[r²SCAN+rVV10] trigonal Sr2Bi2S5 (space group P-3m1, trigonal): lattice thermal conductivity in its best direction at 300 K by the Boltzmann equation in r2SCAN = 3.25 W/(m K)
[r2SCAN] tetragonal ordered CdSn0.5Si0.5P2 (space group I-4, tetragonal), temperature: 300: lattice thermal conductivity in its best direction at 300 K by the Boltzmann equation in r2SCAN = 12.59 W/(m K), mean lattice thermal conductivity with one isotope of each element at 300 K by the Boltzmann equation in r2SCAN = 12.40 W/(m K), share of the heat-carrying phonons' scattering that is by four-phonon collisions at 300 K by the Boltzmann equation in r2SCAN = 11.5 %, free path beyond which half of the heat is carried at 300 K by the Boltzmann equation in r2SCAN = 409.1 nm, lattice thermal conductivity along a at 300 K by the Boltzmann equation in r2SCAN = 12.59 W/(m K), lattice thermal conductivity along b at 300 K by the Boltzmann equation in r2SCAN = 12.59 W/(m K)
[r2SCAN] α-zinc orthovanadate: lattice thermal conductivity in its best direction at 300 K by the Boltzmann equation in r2SCAN = 3.81 W/(m K)
[r2SCAN] trigonal Cs2PtC2 (space group P-3m1, trigonal): lattice thermal conductivity in its best direction at 300 K by the Boltzmann equation in r2SCAN = 15.45 W/(m K), share of the lattice thermal conductivity in r2SCAN at 300 K that is left in grains of 50 nm = 74.1 %